Calculated properties

## elementary step CH₂NH₂* + * → CH₂NH* + H* on Mo(110)
harmonic transition-state theory on RPBE//rev-vdW-DF2 results
log10 of the forward rate constant in s⁻¹ (200 °C): 4.1
log10 of the forward rate constant in s⁻¹ (300 °C): 5.6
log10 of the forward rate constant in s⁻¹ (400 °C): 6.7
log10 of the backward rate constant in s⁻¹ (300 °C, per site at unit coverages): -1.8

## the reaction Ti(cyclo[CCHCHCHCH])(CH3)2(Cp)* → Ti(CH3)2(Cp)* + cyclo[CCHCHCHCH]* on N/Ti-terminated TiN(100)
harmonic transition-state theory on rev-vdW-DF2 results
remark: this method missed its lab check on barriers; only an estimate, as no saddle converged
log10 of the forward rate constant in s⁻¹ (200 °C): 7.1
log10 of the forward rate constant in s⁻¹ (300 °C): 8.3
log10 of the forward rate constant in s⁻¹ (400 °C): 9.1